DFT results

AlCr5Si4 in P4/mmm, tetragonal was studied in OFR2 (remark: doubtful), where its spin polarisation in the vicinity of the Fermi level equals -44.52 %.
Within HSE06 hybrid DFT, Pb3PdSr in I4mm, tetragonal is found to have a calculated band-gap energy of 0.00 eV.
Within PET-MAD-S 1.6+D3(BJ) (machine-learned potential), In3Al5Sb7As in R3m is found to have a single-crystal elastic constant C44 of 21.03 GPa, a VRH Poisson's ratio of 0.295, an empirical Vickers hardness estimate of 3.651 GPa, a v_L (polycrystal) of 4.136 km/s, a polycrystalline transverse sound velocity of 2.232 km/s and a θ_D^el of 238.5 K.
VNi in P4/mmm was studied in DFT (PBEsol), where its single-crystal elastic constant C33 equals 373.1 GPa, its single-crystal elastic constant C44 equals 144.4 GPa, its ω_max(Γ) of the simulation cell equals 331.6 cm^-1, its VRH Poisson's ratio equals 0.322, its v_L (polycrystal) equals 6.616 km/s and its polycrystalline transverse sound velocity equals 3.390 km/s.
C2H6Hg in P21/c, monoclinic (at 1.5 GPa) was studied in HSE06+D3, where its conduction-band effective mass equals 0.90 m₀.
Within DFT (PBEsol), CrIr2 in I4/mmm, tetragonal is found to have an electronic DOS in a window of about ±0.4 eV centered on the Fermi energy of 0.958 states/eV per atom.
CdMoN2 in P63mc was studied in PBEsol+DMFT, where its maximum PM-phase persistent d-shell moment equals 0.053 μB, its maximum instantaneous local moment of a d shell equals 1.667 μB and its QP mass enhancement equals 1.043.
Within r2SCAN meta-GGA, Ga5IrZr in P4/mmm, tetragonal (-2% (001) biaxial strain) is found to have an electronic DOS in a window of about ±0.2 eV centered on the Fermi energy of 0.321 states/eV per atom and a half-trace of the in-plane stress tensor (compression negative) of -4.152 GPa.
ordered Ge0.875Si0.125 in P-4m2, tetragonal (-1% uniaxial strain parallel to [100]) was studied in DFT (PBEsol), where its strain energy equals 0.949 meV per atom and its uniaxial normal stress (compression negative) equals -1.325 GPa.
ilmenite-type calcium tin oxide (-3% (0001) biaxial strain) was studied in HSE06 hybrid DFT, where its calculated direct band gap equals 5.440 eV, its strain energy equals 25.13 meV per atom and its half-trace of the in-plane stress tensor (compression negative) equals -9.986 GPa.
Within DFT-LDA, NbRuCoAl in F-43m is found to have a calculated band-gap energy of 0.00 eV.
Ag2Ni5Sn in I4/mmm, tetragonal (same cell size and shape as Ni5Cu2Sn) was studied in DFT (PBEsol), where its electronic DOS in a window of about ±0.2 eV centered on the Fermi energy equals 0.876 states/eV per atom.
Within DFT-LDA, Ag3Al5 in Pmmm is found to have an electronic DOS in a window of about ±0.2 eV centered on the Fermi energy of 0.356 states/eV per atom.
ordered GeS0.2Se0.6Te0.2 in R3m, rhombohedral (R3m-type order, 14% pairs of dissimilar atoms) was studied in r2SCAN meta-GGA, where its cell volume per atom equals 23.9 Å3/atom.
Au2F8Mg in I422, tetragonal was studied in HSE06 hybrid DFT, where its calculated band-gap energy equals 3.89 eV.
ordered Hf1.5Zr0.5Ni2GaSb in C2, monoclinic (+1.2% uniaxial strain parallel to [001]) was studied in HSE06 hybrid DFT, where its calculated band-gap energy equals 0.60 eV.
ordered K0.5Rb2.5AgBr2 in C2/m, monoclinic was studied in r2SCAN+SOC, where its calculated band-gap energy equals 2.24 eV.
Zn2Cd2S2SeTe in Amm2 was studied in DFT-LDA, where its conduction-band effective mass equals 0.09 m₀.
bismuth tetroxide in P42/mnm, tetragonal (TiO2 (rutile) type input geometry) was studied in AM05, where its electronic DOS in a window of about ±0.4 eV centered on the Fermi energy equals 0.365 states/eV per atom.
Within HSE06+D3, ordered SbGaS0.5Se2.5 in Cm, monoclinic (under uniaxial strain of +1.5% in the [001] direction, other dimensions fixed) is found to have a calculated band-gap energy of 0.92 eV.
AuIn4Pd5 in P4/mmm, tetragonal was studied in MACE-MPA-0 (machine-learned potential), where its isotropic shear modulus μ (Hill approximation) equals 19.21 GPa, its isotropic Young's modulus in the Voigt–Reuss–Hill (VRH) scheme equals 54.49 GPa, its single-crystal elastic constant C11 equals 113.6 GPa, its single-crystal elastic constant C12 equals 110.8 GPa, its single-crystal elastic constant C13 equals 103.1 GPa and its single-crystal elastic constant C33 equals 137.9 GPa.
Within r2SCAN meta-GGA, LaRuSi2 in Cmcm is found to have a bulk modulus B of 117 GPa.
Mn2Ni4PtPd in Pmmm was studied in r2SCAN meta-GGA, where its magnetic moment per atom equals 1.37 μB/atom.
Within rSCAN, LaN2 in Fm-3m is found to have an electronic DOS in a window of about ±0.2 eV centered on the Fermi energy of 1.383 states/eV per atom and a mean Fermi velocity ⟨v_F⟩ of 3.033 10⁵ m/s.